Calculated properties

Cd<sub>6</sub>ZnS<sub>7</sub> in R3m, No. 160 was studied in r2SCAN, where its conduction-band effective mass equals 0.16 m₀.
AlB<sub>4</sub>Sb<sub>5</sub> in R3m, No. 160 was studied in PBEsol, where its mean density of states in a window of roughly ±0.2 eV centred on E<sub>F</sub> equals 0.139 states/eV per atom.
Within PBEsol, Ra<sub>2</sub>SrSeS<sub>2</sub> in C2/c, No. 15 is found to have an atomic volume of 33.2 A^3/atom.
Within HSE06, CdCN2 in R-3m (+3% biaxial strain in the (11-20) plane, other dimensions held) is found to have a calculated band gap of 3.37 eV.
Within rev-vdW-DF2, InLuZn in P-62m is found to have an atomic volume of 21.2 A^3/atom.
Within optB88-vdW, VNiPt<sub>2</sub> in P4/mmm, No. 123 is found to have a magnetic moment of 0.29 μ_B/atom.
Within PBEsol, BaZrSi<sub>2</sub>O<sub>7</sub> in C2, No. 5 is found to have a conduction-band effective mass of 2.33 m₀.
ordered BaSe<sub>0.25</sub>Te<sub>0.75</sub> in Pmmm, No. 47 (4.5 GPa) was studied in r2SCAN, where its lowest zone-center optical phonon frequency (negative if imaginary) equals 39.87 cm-1, its mean high-frequency relative permittivity equals 5.599 and its directionally averaged long-wavelength refractive index equals 2.366.
Within HSE06, SnSi<sub>2</sub>CGe<sub>2</sub> in I-4m2, No. 119 is found to have a formation energy per atom of 0.47 eV atom⁻¹.
Ti<sub>6</sub>Zn<sub>4</sub>AlCd in C2/m, No. 12 was studied in HSE06 (remark: doubtful), where its ΔE<sub>mix</sub> vs. Cmmm Ti<sub>3</sub>Zn<sub>2</sub>Cd and Cmmm Ti<sub>3</sub>Zn<sub>2</sub>Al equals -37.40 meV per atom.
Within r2SCAN, Ca<sub>2</sub>Cu<sub>4</sub>Te<sub>3</sub>Se in Cm, No. 8 is found to have a formation energy per atom of -0.78 eV atom⁻¹.
K<sub>2</sub>Ca<sub>2</sub>BiAs in P4mm, No. 99 was studied in PBEsol on HSE06 bands+SOC, where its mean mobility of electrons over crystal directions at room temperature equals 145.6 cm² V⁻¹ s⁻¹, its ab-plane electron mobility μ<sub>e</sub> at room temperature equals 153.6 cm² V⁻¹ s⁻¹ and its electron mobility along the c axis at room temperature equals 129.6 cm² V⁻¹ s⁻¹.
ZnY<sub>3</sub>C in Pm-3m, No. 221 was studied in HSE06 (remark: doubtful: it includes the strain energy of another functional's geometry), where its formation energy per atom equals -0.35 eV atom⁻¹.
Pt<sub>4</sub>Hg in R-3m, No. 166 was studied in PBEsol, where its mean density of states in a window of roughly ±0.2 eV centred on E<sub>F</sub> equals 1.324 states/eV per atom.
Sc<sub>6</sub>SiGeC<sub>2</sub> in Fm-3m, No. 225 (-1.6% (001) biaxial strain) was studied in r2SCAN, where its atomic volume equals 16.9 A^3/atom.
HfZrTa<sub>2</sub>Ge<sub>2</sub> in I4mm, No. 107 was studied in PET-OMAD-S (machine-learned potential), where its second-order elastic constant C<sub>44</sub> equals 59.37 GPa and its ν (Hill average) equals 0.364.